First-principles data

ordered AlAs0.5Sb0.5 (R3m), (11-20) facet, 6.3 Å thick film by DFT-PBE => electron affinity 4.9 eV
TiNbSi4 (F222) by DFT (r2SCAN) => density of states within about 0.4 eV of the Fermi level 0.263 states/eV per atom
YNbN2S (P-6m2), (11-20) facet, 7.3 Å thick film by DFT-PBEsol => electron affinity 4.8 eV
ZrSn2Se3S3, two-dimensional (2D) nanosheet by rSCAN => electron effective mass 0.57 electron masses
ordered Mg0.5Zn0.5F2 (Cmmm), neutral vacancy on the fluorine sublattice (V_F) (next to 1 Mg and 2 Zn), 24-atom supercell at -2% (001) epitaxial strain ({001} in tetragonal indexing), pure-element chemical potentials by SevenNet-l3i5 (machine-learned potential) => formation energy 5.7 eV
CaH2O2, neutral vacancy on the oxygen sublattice (V_O) in a sheet, 35-atom supercell, elemental reference states by DFT-PBE => formation energy 4.0 eV
Ba2SrTi3O9 (Pm), neutral Ti vacancy (site 1 of 2), 30-atom cell, from the pure elements by DFT-PBEsol (remark: doubtful: it relaxed to a cell whose proportions differ from the given one's by over 8%) => formation energy 15.1 eV
ordered AlP0.4As0.4Sb0.2 (Imm2) by PBE0 => calculated widest gap near the Fermi level 2.356 eV, calculated gap between filled and empty levels 2.356 eV